Relaxed structures from a DFT study of these cases:
- P on Si's site with added H near the interface of HfO2/SiO2 on Si(001)
- P on Si's site near the interface of HfO2/SiO2 on Si(001)

They can include metastable forms and reference structures, such as a clean host or a free molecule. Learned potentials proposed many of the starting structures, and made any amorphous part.

A periodic cell (H5Hf33O130PSi121), relaxed in r2SCAN:
290
Lattice="10.8885 0 0 0 10.8885 0 1.0762 -0.3654 37.9438" pbc="T T T"
O 2.866 2.74 0.132
O 8.329 8.121 0.185
Si 4.046 3.866 0.276
Si 9.472 9.278 0.251
Si 1.603 1.744 0.409
Si 2.013 7.058 0.365
Si 4.112 9.396 0.407
Si 7.21 6.98 0.485
Si 7.522 1.808 0.559
Si 9.193 3.589 0.594
Si 0.253 8.159 1.534
Si 2.837 0.062 1.604
Si 5.687 2.794 1.646
Si 8.497 0.03 1.705
Si 3.04 5.474 1.71
Si 5.643 8.205 1.732
Si 0.113 2.777 1.845
Si 8.318 5.395 1.786
Si 4.28 1.392 2.966
Si 9.793 6.805 2.987
Si 1.541 9.543 2.993
Si 7.044 9.584 3.035
Si 1.572 4.17 3.062
Si 4.352 6.816 3.121
Si 9.797 1.306 3.188
Si 6.943 4.114 3.156
Si 5.641 0.044 4.37
Si 2.935 2.749 4.372
Si 8.369 2.719 4.443
Si 0.224 5.503 4.43
Si 2.925 8.203 4.383
Si 8.412 8.177 4.36
Si 0.27 -0.038 4.491
Si 5.653 5.476 4.526
Si 1.614 1.387 5.797
Si 6.991 1.376 5.776
Si 4.26 4.09 5.797
Si 9.76 4.103 5.782
Si 7.064 6.848 5.797
Si 1.576 6.855 5.774
Si 9.743 9.51 5.787
Si 4.295 9.57 5.756
Si 8.373 0.011 7.107
Si 5.64 2.732 7.136
Si 2.91 5.474 7.126
Si 5.67 8.216 7.123
Si 2.968 0.042 7.168
Si 0.242 2.75 7.163
Si 8.401 5.459 7.153
Si 0.215 8.171 7.155
Si 9.719 1.372 8.485
Si 1.624 4.11 8.54
Si 7 4.092 8.485
Si 4.29 6.831 8.457
Si 9.751 6.816 8.524
Si 1.575 9.546 8.491
Si 7.045 9.559 8.5
Si 4.313 1.414 8.553
Si 11.081 0.008 9.833
Si 5.672 5.503 9.805
Si 2.942 8.18 9.842
Si 5.683 0.018 9.862
Si 8.333 2.715 9.865
Si 11.098 5.441 9.863
Si 8.391 8.197 9.874
Si 3.078 2.867 9.95
Si 1.605 1.417 11.052
Si 9.698 4.08 11.189
Si 1.541 6.843 11.196
Si 7.006 6.834 11.197
Si 4.353 9.52 11.19
Si 7.045 1.3 11.304
Si 9.721 9.564 11.26
Si 4.512 4.327 11.482
Si 2.966 0.076 12.381
Si 11.071 2.645 12.422
H 5.461 5.082 12.513
Si 8.33 5.441 12.545
Si 2.878 5.578 12.621
Si 5.669 8.163 12.625
Si 11.095 8.185 12.57
Si 8.348 -0.065 12.728
P 5.725 2.603 12.675
Si 1.507 4.044 13.713
Si 1.68 9.595 13.748
Si 4.308 1.274 13.918
Si 9.811 1.317 13.931
Si 9.728 6.795 13.914
Si 6.985 4.071 13.981
Si 4.221 6.926 14.055
Si 6.995 9.445 14.162
Si 2.658 2.542 15.041
Si 10.906 5.161 15.078
Si 0.59 0.182 15.156
Si 8.703 2.931 15.178
Si 3.284 8.779 15.244
Si 5.804 5.721 15.284
Si 5.114 10.39 15.264
Si 8.225 7.792 15.446
O 1.651 1.361 15.564
O 9.781 4.087 15.67
O 7.072 6.665 15.705
H 0.799 5.79 16.165
O 3.068 3.333 16.399
O 8.163 2.159 16.515
H 5.393 -0.024 16.65
O 11.212 10.277 16.572
O 5.096 5.394 16.716
O 2.486 8.66 16.706
O 8.871 8.052 16.944
Si 1.272 9.367 17.546
Si 2.589 3.371 17.947
O 6.475 3.55 17.879
Si 7.853 2.707 18.007
O 10.025 5.9 17.997
O 1.064 3.965 18.066
Si 5.307 4.64 18.122
Si 9.767 7.489 18.188
O 11.196 8.247 18.203
O 2.671 1.879 18.543
O 9.223 3.455 18.495
O 3.823 4.193 18.639
Si 10.498 4.48 18.645
O 1.941 10.249 18.726
O 7.429 1.506 18.977
O 5.938 5.569 19.29
Si 2.063 0.764 19.529
O 8.994 7.738 19.623
O 0.569 1.303 19.898
O 6.665 10.073 19.986
O 10.727 4.728 20.216
Si 7.531 0.548 20.259
O 9.13 0.267 20.428
Si 6.384 5.191 20.805
O 2.937 0.599 20.873
Si 10.387 1.044 21.056
O 7.829 4.535 21.074
Si 9.195 7.995 21.217
Hf 5.996 8.805 21.319
O 5.283 4.16 21.439
O 6.381 6.666 21.504
O 10.367 8.957 21.575
O 7.083 1.209 21.655
O 3.252 5.764 21.663
Hf 9.716 4.471 21.827
O 10.023 2.424 21.904
O 4.142 8.238 21.877
O 9.32 6.585 22.072
O 1.545 7.7 22.15
O 7.858 8.575 22.052
O 2.848 3.15 22.171
Si 3.887 4.372 22.195
O 11.036 0.285 22.335
Si 3.01 7.191 22.368
O 5.387 10.286 22.579
Hf 3.147 1.042 22.789
O 11.289 4.821 23.144
Hf 0.687 9.239 23.12
Hf 7.581 6.644 23.329
O 2.579 9.962 23.285
Hf 6.575 0.855 23.541
O 4.901 1.967 23.584
O 1.586 1.819 23.732
O 6.467 5.017 23.818
O 3.837 4.609 23.852
O 8.857 4.871 23.948
Hf 10.431 1.545 23.959
O 8.405 1.989 24.01
O 3.343 7.216 24.044
O 5.877 7.625 24.031
Hf 4.432 9.202 24.126
Hf 1.842 3.834 24.173
Hf 10.426 6.038 24.733
O 11.458 7.834 24.657
O 10.631 10.607 24.733
O 8.726 7.459 24.785
O 6.215 10.153 24.894
Hf 7.5 3.615 25.012
Hf 5.037 5.933 24.983
O 3.712 0.343 25.054
O 10.996 3.08 25.258
O 6.577 1.678 25.549
O 1.376 5.487 25.465
Hf 4.538 2.207 25.721
O 2.713 3.017 25.898
O 5.584 4.019 25.928
Hf 2.152 7.323 26.008
O 3.711 8.779 26.028
O 6.695 6.281 26.322
O 3.756 6.031 26.506
O 8.598 9.776 26.521
O 9.786 6.002 26.607
Hf 6.815 -0.238 26.759
O 1.451 0.782 26.848
Hf 8.295 7.593 26.782
Hf 10.517 10.427 26.788
O 7.992 3.765 26.904
O 1.276 9.126 26.866
Hf 3.015 10.48 26.903
O 9.92 1.459 27.032
Hf 0.935 2.721 27.157
O 4.686 0.896 27.351
O 6.491 8.823 27.558
Hf 6.505 4.923 27.891
O 9.97 7.952 28.017
O 1.94 6.909 28.068
O 7.261 1.14 28.192
O 10.385 3.92 28.201
O 2.237 3.797 28.318
Hf 8.872 2.502 28.377
O 4.901 3.674 28.452
Hf 3.375 5.478 28.491
O 8.019 6.18 28.546
Hf 9.952 5.862 28.749
O 5.22 6.396 28.846
O 2.768 9.727 28.864
O 10.616 10.34 28.872
Hf 0.831 8.519 28.975
Hf 5.593 1.886 29.205
O 0.921 1.874 29.346
O 7.296 3.478 29.402
Hf 5.761 8.336 29.389
O 5.404 10.493 29.659
O 3.723 1.515 29.896
O 11.065 6.945 30.11
Hf 2.352 2.978 30.201
O 9.274 1.888 30.27
O 2.9 5.12 30.378
O 7.376 8.213 30.368
Hf 3.599 10.37 30.52
Hf 10.895 0.497 30.583
O 9.534 4.673 30.739
O 4.399 8.479 30.888
O 0.92 9.369 30.882
O 5.847 2.509 31.236
Hf 7.925 3.253 31.393
O 1.939 0.866 31.604
O 1.052 3.696 31.654
Si 7.707 8.412 31.938
Si 10.573 4.513 31.958
O 3.5 3.389 32.068
O 7.068 4.936 32.073
Hf 11.162 7.876 32.138
O 9.169 7.851 32.197
O 9.877 0.099 32.274
O 2.392 7.22 32.256
O 7.459 9.96 32.312
Si 4.828 2.605 32.512
Hf 2.512 5.193 32.46
O 7.806 1.715 32.625
O 11.232 5.824 32.62
O 3.203 9.845 32.697
O 6.498 7.598 32.755
Si 8.405 0.255 32.921
O 4.254 1.123 32.881
O 4.72 5.952 32.943
Si 2.74 0.483 32.992
Hf 4.052 7.961 32.957
O 9.755 3.602 33.063
Si 6.371 5.945 33.092
O 5.439 3.32 33.844
O 11.191 8.728 33.926
O 1.92 0.786 34.314
O 2.432 5.208 34.421
O 8.259 0.075 34.544
O 7.181 5.842 34.505
Si 9.977 3.448 34.725
O 3.409 7.627 34.814
O 11.503 2.892 35.065
O 9.251 7.476 35.236
O 3.483 2.548 35.324
O 8.781 2.521 35.253
O 9.634 4.923 35.277
Si 1.951 1.965 35.44
Si 5.11 2.805 35.373
Si 2.436 6.463 35.44
Si 10.749 8.148 35.358
O 6.194 1.576 35.521
Si 8.48 6.069 35.469
Si 7.808 1.251 35.558
O 11.816 6.99 35.727
O 5.439 3.815 36.612
O 10.804 9.233 36.597
O 1.862 1.279 36.906
O 2.865 5.898 36.904
O 7.862 6.003 36.97
O 8.157 0.792 37.057
H 5.838 9.603 37.141
H 10.754 3.647 37.208
O 4.106 7.896 37.872

A periodic cell (H5Hf33O130PSi121), relaxed in r2SCAN:
290
Lattice="10.8885 0 0 0 10.8885 0 1.0762 -0.3654 37.9438" pbc="T T T"
O 2.866 2.738 0.131
O 8.333 8.118 0.183
Si 4.046 3.863 0.275
Si 9.475 9.276 0.25
Si 1.603 1.742 0.407
Si 2.017 7.057 0.363
Si 4.116 9.395 0.403
Si 7.213 6.979 0.484
Si 7.525 1.809 0.554
Si 9.196 3.589 0.59
Si 0.257 8.157 1.531
Si 2.84 0.06 1.601
Si 5.69 2.791 1.644
Si 8.499 0.03 1.701
Si 3.044 5.474 1.709
Si 5.646 8.205 1.73
Si 0.113 2.775 1.842
Si 8.322 5.393 1.784
Si 4.287 1.384 2.963
Si 9.798 6.802 2.984
Si 1.545 9.541 2.991
Si 7.047 9.585 3.033
Si 1.574 4.167 3.057
Si 4.356 6.816 3.12
Si 9.797 1.304 3.184
Si 6.941 4.117 3.153
Si 5.641 0.032 4.377
Si 2.946 2.748 4.359
Si 8.36 2.713 4.431
Si 0.227 5.497 4.429
Si 2.928 8.201 4.382
Si 8.418 8.178 4.353
Si 0.273 -0.04 4.487
Si 5.662 5.486 4.532
Si 1.635 1.381 5.779
Si 6.99 1.371 5.774
Si 4.264 4.091 5.788
Si 9.746 4.098 5.765
Si 1.579 6.854 5.772
Si 7.072 6.867 5.804
Si 4.301 9.55 5.77
Si 9.746 9.506 5.783
Si 8.364 -0.005 7.102
Si 0.239 2.734 7.115
Si 5.636 2.733 7.129
Si 2.924 5.481 7.123
Si 8.403 5.465 7.146
Si 2.975 0.033 7.168
Si 0.217 8.168 7.153
Si 5.686 8.219 7.165
Si 9.735 1.357 8.437
Si 4.351 1.378 8.55
Si 1.574 4.129 8.483
Si 7.006 4.092 8.467
Si 4.304 6.811 8.494
Si 9.754 6.815 8.524
Si 1.586 9.533 8.492
Si 7.026 9.606 8.55
Si 11.051 -0.03 9.814
Si 8.387 2.735 9.777
Si 2.948 2.771 9.825
Si 5.657 5.434 9.866
Si 11.115 5.458 9.878
Si 2.979 8.199 9.857
Si 8.368 8.177 9.86
Si 5.781 0.147 9.978
Si 1.544 1.378 11.061
Si 9.693 4.091 11.161
Si 1.611 6.827 11.206
Si 6.984 6.826 11.215
Si 4.391 9.573 11.176
Si 4.264 4.123 11.278
Si 9.723 9.499 11.255
Si 7.234 1.552 11.486
Si 2.952 0.077 12.37
Si 11.033 2.639 12.42
H 8.051 2.5 12.476
Si 8.317 5.442 12.541
Si 2.942 5.525 12.64
Si 5.669 8.186 12.623
Si 11.124 8.152 12.569
P 5.562 2.773 12.661
Si 8.377 10.759 12.726
Si 1.488 4.031 13.708
Si 1.664 9.609 13.748
Si 4.235 1.333 13.901
Si 9.788 1.288 13.936
Si 9.709 6.806 13.91
Si 6.955 4.09 13.986
Si 4.246 6.945 14.059
Si 7.005 9.442 14.163
Si 2.604 2.538 15.072
Si 10.875 5.159 15.057
Si 0.563 0.184 15.177
Si 8.671 2.911 15.157
Si 3.282 8.809 15.223
Si 5.117 10.437 15.214
Si 5.811 5.74 15.306
Si 8.222 7.802 15.465
O 1.613 1.361 15.622
O 9.747 4.075 15.628
O 7.083 6.668 15.751
H 0.768 5.762 16.159
O 3.048 3.345 16.408
O 8.126 2.166 16.506
H 5.378 0.019 16.605
O 11.197 10.249 16.578
O 5.078 5.409 16.725
O 2.506 8.681 16.696
O 8.891 8.072 16.949
Si 1.281 9.361 17.546
O 6.454 3.555 17.886
Si 7.833 2.712 18.002
Si 2.576 3.379 17.959
O 10.013 5.899 17.992
O 1.048 3.964 18.072
Si 5.291 4.651 18.128
Si 9.779 7.492 18.19
O 11.223 8.225 18.206
O 9.208 3.457 18.481
O 2.668 1.888 18.555
O 3.807 4.207 18.648
Si 10.482 4.481 18.644
O 1.942 10.252 18.724
O 7.42 1.509 18.974
O 5.929 5.577 19.295
Si 2.059 0.766 19.532
O 9.005 7.744 19.624
O 11.451 1.299 19.899
O 6.659 10.077 19.987
O 10.709 4.728 20.215
Si 7.523 0.553 20.258
O 9.123 0.271 20.429
Si 6.377 5.194 20.808
O 2.93 0.598 20.877
Si 10.381 1.045 21.058
O 7.823 4.537 21.076
Si 9.194 7.997 21.219
Hf 5.992 8.808 21.32
O 5.277 4.161 21.442
O 6.376 6.669 21.509
O 10.364 8.961 21.58
O 7.075 1.215 21.654
O 3.248 5.766 21.665
Hf 9.708 4.471 21.831
O 10.019 2.426 21.906
O 4.138 8.241 21.878
O 9.317 6.587 22.074
O 7.855 8.577 22.05
O 2.843 3.153 22.174
Si 3.882 4.374 22.197
O 1.541 7.702 22.153
O 11.03 0.288 22.338
Si 3.007 7.194 22.371
O 5.384 10.288 22.58
Hf 3.143 1.044 22.792
O 11.285 4.822 23.145
Hf 0.685 9.242 23.124
Hf 7.578 6.648 23.331
O 2.576 9.964 23.287
Hf 6.572 0.859 23.541
O 4.897 1.97 23.586
O 1.581 1.82 23.735
O 6.464 5.02 23.818
O 3.833 4.612 23.854
O 8.853 4.875 23.95
Hf 10.427 1.547 23.962
O 8.401 1.992 24.01
O 3.341 7.219 24.046
O 5.874 7.629 24.034
Hf 4.43 9.205 24.128
Hf 1.838 3.836 24.174
Hf 10.424 6.041 24.734
O 11.455 7.837 24.66
O 10.628 10.608 24.735
O 8.724 7.462 24.786
O 6.213 10.156 24.895
Hf 7.496 3.617 25.013
Hf 5.035 5.935 24.984
O 3.71 0.345 25.055
O 10.993 3.082 25.259
O 6.574 1.681 25.55
O 1.374 5.489 25.466
Hf 4.536 2.209 25.724
O 2.71 3.018 25.899
O 5.581 4.022 25.929
Hf 2.15 7.325 26.01
O 3.709 8.781 26.03
O 6.694 6.282 26.322
O 3.754 6.033 26.507
O 8.595 9.779 26.522
O 9.783 6.003 26.608
Hf 6.811 -0.236 26.76
O 1.449 0.783 26.848
Hf 8.292 7.596 26.783
Hf 10.515 10.428 26.79
O 7.99 3.767 26.905
O 1.274 9.128 26.867
Hf 3.013 10.482 26.904
O 9.917 1.461 27.033
Hf 0.933 2.723 27.159
O 4.684 0.897 27.352
O 6.489 8.823 27.557
Hf 6.504 4.925 27.892
O 9.968 7.954 28.018
O 1.938 6.911 28.069
O 7.26 1.142 28.192
O 10.383 3.923 28.201
O 2.236 3.799 28.319
Hf 8.87 2.504 28.378
O 4.9 3.675 28.451
Hf 3.373 5.48 28.492
O 8.017 6.182 28.547
Hf 9.949 5.864 28.75
O 5.218 6.396 28.847
O 2.766 9.728 28.865
O 10.614 10.342 28.874
Hf 0.829 8.521 28.976
Hf 5.592 1.887 29.205
O 0.919 1.876 29.346
O 7.294 3.48 29.403
Hf 5.76 8.337 29.389
O 5.403 10.494 29.659
O 3.722 1.516 29.896
O 11.063 6.946 30.111
Hf 2.351 2.979 30.201
O 9.273 1.89 30.271
O 2.899 5.121 30.379
O 7.375 8.213 30.368
Hf 3.598 10.371 30.52
Hf 10.894 0.499 30.584
O 9.533 4.675 30.738
O 4.398 8.48 30.887
O 0.919 9.371 30.883
O 5.846 2.511 31.236
Hf 7.923 3.255 31.394
O 1.938 0.868 31.604
O 1.05 3.697 31.653
Si 7.706 8.413 31.937
Si 10.572 4.514 31.957
O 3.498 3.39 32.069
O 7.067 4.938 32.073
Hf 11.16 7.877 32.138
O 9.168 7.853 32.198
O 9.876 0.101 32.274
O 2.39 7.221 32.256
O 7.457 9.961 32.31
Si 4.827 2.607 32.512
Hf 2.51 5.194 32.459
O 7.804 1.716 32.625
O 11.231 5.824 32.62
O 3.203 9.846 32.696
O 6.497 7.599 32.755
Si 8.403 0.256 32.92
O 4.254 1.124 32.881
O 4.719 5.952 32.943
Si 2.739 0.484 32.992
Hf 4.051 7.962 32.957
O 9.754 3.602 33.061
Si 6.37 5.946 33.092
O 5.438 3.322 33.844
O 11.192 8.728 33.927
O 1.919 0.786 34.313
O 2.432 5.208 34.421
O 8.258 0.075 34.543
O 7.181 5.844 34.505
Si 9.976 3.448 34.723
O 3.408 7.627 34.813
O 11.502 2.892 35.063
O 9.252 7.476 35.236
O 3.482 2.549 35.323
O 8.78 2.521 35.251
O 9.633 4.923 35.276
Si 1.951 1.966 35.438
Si 5.109 2.805 35.373
Si 2.436 6.463 35.439
Si 10.749 8.147 35.358
O 6.193 1.576 35.519
Si 8.48 6.069 35.468
Si 7.806 1.251 35.555
O 11.816 6.989 35.727
O 5.44 3.814 36.613
O 10.805 9.234 36.596
O 1.861 1.279 36.904
O 2.867 5.897 36.903
O 7.862 6.003 36.97
O 8.156 0.792 37.055
H 5.841 9.602 37.137
H 10.76 3.65 37.206
O 4.111 7.893 37.868

A periodic cell (H5Hf33O130PSi121), relaxed in r2SCAN:
290
Lattice="10.8885 0 0 0 10.8885 0 1.0762 -0.3654 37.9438" pbc="T T T"
O 2.874 2.72 0.127
O 8.337 8.102 0.181
Si 9.479 9.259 0.246
Si 4.052 3.846 0.271
Si 1.609 1.726 0.402
Si 2.02 7.037 0.355
Si 4.122 9.375 0.393
Si 7.533 1.788 0.544
Si 7.217 6.962 0.48
Si 9.203 3.569 0.582
Si 0.262 8.138 1.523
Si 2.847 0.04 1.59
Si 5.698 2.766 1.63
Si 8.503 0.011 1.695
Si 3.046 5.455 1.701
Si 5.65 8.187 1.725
Si 0.12 2.757 1.838
Si 8.327 5.373 1.777
Si 4.296 1.363 2.953
Si 9.806 6.781 2.977
Si 1.552 9.519 2.979
Si 7.054 9.563 3.027
Si 1.581 4.15 3.053
Si 6.95 4.084 3.138
Si 4.361 6.794 3.11
Si 9.804 1.284 3.176
Si 2.957 2.729 4.348
Si 8.424 8.153 4.346
Si 5.65 0.011 4.369
Si 8.374 2.693 4.428
Si 0.235 5.481 4.426
Si 2.932 8.178 4.372
Si 5.662 5.446 4.506
Si 0.281 10.827 4.472
Si 1.641 1.364 5.757
Si 7 1.351 5.766
Si 4.268 4.071 5.787
Si 9.761 4.079 5.766
Si 1.588 6.835 5.773
Si 7.075 6.809 5.771
Si 4.307 9.525 5.754
Si 9.759 9.483 5.77
Si 2.973 0.015 7.142
Si 8.387 -0.02 7.086
Si 0.27 2.724 7.111
Si 5.653 2.72 7.122
Si 8.406 5.438 7.145
Si 2.929 5.46 7.131
Si 5.676 8.142 7.112
Si 0.224 8.15 7.151
Si 9.773 1.345 8.422
Si 7.053 9.494 8.446
Si 4.336 1.372 8.514
Si 1.598 4.111 8.511
Si 7.016 4.067 8.484
Si 4.309 6.78 8.507
Si 9.76 6.791 8.519
Si 1.597 9.522 8.48
Si 5.713 -0.043 9.784
Si 11.084 -0.028 9.811
Si 8.414 2.692 9.774
Si 2.997 2.775 9.871
Si 5.672 5.412 9.889
Si 11.104 5.442 9.887
Si 2.959 8.176 9.854
Si 8.389 8.163 9.862
Si 7.141 1.239 11.105
Si 1.561 1.387 11.073
Si 9.68 4.072 11.183
Si 6.993 6.827 11.217
Si 1.542 6.872 11.22
Si 4.373 9.538 11.18
Si 9.723 9.536 11.248
Si 4.263 4.18 11.35
H 6.266 2.135 11.901
Si 2.999 0.112 12.378
Si 11.056 2.663 12.438
Si 8.346 -0.049 12.648
Si 8.317 5.448 12.561
Si 2.897 5.593 12.626
Si 5.683 8.193 12.632
Si 11.095 8.211 12.604
P 5.025 3.359 13.35
Si 1.509 4.06 13.719
Si 1.676 9.675 13.762
Si 9.753 1.324 13.908
Si 9.692 6.824 13.943
Si 4.194 1.342 14
Si 6.972 4.221 14.11
Si 4.244 6.955 14.056
Si 7.019 9.517 14.127
Si 2.535 2.526 15.122
Si 10.889 5.179 15.067
Si 0.511 0.216 15.194
Si 8.676 2.949 15.18
Si 3.289 8.827 15.225
Si 5.133 10.447 15.239
Si 5.85 5.871 15.379
Si 8.232 7.91 15.485
O 1.408 1.483 15.707
O 9.772 4.091 15.654
O 6.98 6.944 15.877
H 0.785 5.789 16.163
O 3.022 3.357 16.432
O 8.141 2.181 16.519
H 5.43 -0.012 16.635
O 11.176 10.222 16.563
O 2.507 8.686 16.694
O 5.077 5.47 16.757
O 8.953 8.158 16.949
Si 1.285 9.371 17.542
O 6.436 3.569 17.87
Si 7.822 2.739 18.008
Si 2.563 3.412 17.98
O 10.003 5.937 17.984
O 1.035 3.998 18.093
Si 5.284 4.676 18.138
Si 9.795 7.532 18.198
O 11.249 8.243 18.245
O 9.186 3.501 18.491
O 2.668 1.93 18.596
Si 10.466 4.519 18.647
O 3.798 4.245 18.659
O 1.953 10.292 18.692
O 7.414 1.537 18.984
O 5.942 5.58 19.309
Si 2.054 0.785 19.535
O 9.003 7.769 19.625
O 11.439 1.3 19.898
O 6.649 10.096 19.987
O 10.689 4.771 20.218
Si 7.513 0.571 20.261
O 9.111 0.284 20.435
Si 6.374 5.2 20.823
O 2.916 0.596 20.885
Si 10.373 1.054 21.06
O 7.816 4.543 21.1
Si 9.189 8.012 21.222
Hf 5.987 8.82 21.315
O 5.271 4.167 21.448
O 6.37 6.678 21.518
O 10.359 8.973 21.585
O 7.065 1.231 21.657
O 3.242 5.774 21.666
Hf 9.705 4.483 21.837
O 10.019 2.438 21.906
O 4.136 8.248 21.884
O 9.311 6.601 22.077
O 7.847 8.591 22.05
O 2.836 3.159 22.176
Si 3.875 4.381 22.199
O 1.538 7.711 22.154
O 11.023 0.297 22.341
Si 3.002 7.201 22.372
O 5.38 10.296 22.58
Hf 3.138 1.049 22.796
O 11.284 4.833 23.149
Hf 0.681 9.25 23.127
Hf 7.574 6.656 23.334
O 2.572 9.971 23.293
Hf 6.567 0.866 23.543
O 4.893 1.977 23.59
O 1.577 1.825 23.739
O 6.461 5.027 23.819
O 3.827 4.618 23.855
Hf 10.422 1.554 23.963
O 8.397 1.999 24.01
O 8.851 4.883 23.953
O 3.337 7.223 24.047
O 5.871 7.634 24.042
Hf 4.428 9.209 24.128
Hf 1.834 3.842 24.177
Hf 10.421 6.048 24.736
O 11.453 7.843 24.662
O 10.624 10.614 24.735
O 8.722 7.47 24.789
O 6.211 10.161 24.894
Hf 7.494 3.624 25.012
Hf 5.032 5.94 24.984
O 3.708 0.351 25.058
O 10.988 3.089 25.26
O 1.371 5.494 25.47
O 6.571 1.685 25.551
Hf 4.533 2.214 25.726
O 2.707 3.023 25.901
O 5.579 4.026 25.929
Hf 2.148 7.33 26.009
O 3.708 8.786 26.031
O 6.692 6.284 26.323
O 3.752 6.037 26.507
O 8.593 9.782 26.524
O 9.779 6.006 26.61
Hf 6.808 -0.234 26.759
O 1.446 0.786 26.847
Hf 8.289 7.599 26.784
Hf 10.512 10.431 26.789
O 7.988 3.768 26.905
O 1.272 9.131 26.868
Hf 3.011 10.486 26.904
O 9.916 1.463 27.031
Hf 0.93 2.726 27.157
O 4.683 0.898 27.353
O 6.487 8.825 27.556
Hf 6.501 4.925 27.891
O 9.964 7.956 28.02
O 1.937 6.915 28.069
O 7.259 1.141 28.192
O 10.381 3.923 28.202
O 2.232 3.802 28.317
Hf 8.868 2.505 28.375
O 4.897 3.674 28.449
Hf 3.369 5.482 28.489
O 8.014 6.182 28.549
Hf 9.946 5.864 28.749
O 5.215 6.396 28.846
O 2.764 9.729 28.864
O 10.612 10.344 28.872
Hf 0.826 8.521 28.974
Hf 5.591 1.887 29.202
O 0.919 1.876 29.344
O 7.291 3.479 29.402
Hf 5.758 8.335 29.387
O 5.402 10.491 29.657
O 3.721 1.514 29.895
O 11.062 6.945 30.11
Hf 2.352 2.978 30.197
O 9.272 1.89 30.269
O 2.901 5.12 30.377
O 7.373 8.207 30.365
Hf 3.598 10.37 30.518
Hf 10.894 0.499 30.581
O 9.531 4.673 30.738
O 4.397 8.477 30.886
O 0.917 9.369 30.881
O 5.846 2.507 31.234
Hf 7.922 3.252 31.391
O 1.938 0.864 31.602
O 1.05 3.696 31.649
Si 7.704 8.41 31.933
Si 10.571 4.51 31.955
O 3.498 3.387 32.067
O 7.067 4.935 32.071
Hf 11.159 7.874 32.133
O 9.166 7.851 32.197
O 9.875 0.097 32.269
O 2.389 7.218 32.253
O 7.454 9.959 32.301
Si 4.826 2.603 32.509
Hf 2.509 5.191 32.454
O 7.803 1.713 32.623
O 11.23 5.821 32.618
O 3.202 9.842 32.695
O 6.496 7.596 32.755
Si 8.402 0.251 32.912
O 4.253 1.12 32.878
O 4.719 5.949 32.94
Si 2.739 0.479 32.989
Hf 4.05 7.958 32.954
O 9.756 3.596 33.059
Si 6.369 5.943 33.089
O 5.439 3.315 33.842
O 11.192 8.721 33.925
O 1.919 0.78 34.311
O 2.431 5.199 34.415
O 8.257 0.065 34.535
O 7.18 5.838 34.502
Si 9.978 3.439 34.72
O 3.407 7.619 34.811
O 11.504 2.885 35.062
O 8.784 2.51 35.249
O 9.252 7.466 35.234
O 3.484 2.54 35.323
O 9.634 4.913 35.274
Si 1.952 1.958 35.436
Si 5.112 2.796 35.369
Si 2.436 6.452 35.434
Si 10.75 8.137 35.354
Si 7.809 1.239 35.549
O 6.196 1.567 35.517
Si 8.48 6.059 35.464
O 11.816 6.978 35.724
O 5.443 3.804 36.61
O 10.807 9.221 36.594
O 1.864 1.268 36.901
O 2.867 5.88 36.895
O 8.163 0.771 37.045
O 7.863 5.99 36.966
H 5.848 9.578 37.125
H 10.769 3.632 37.201
O 4.117 7.873 37.862
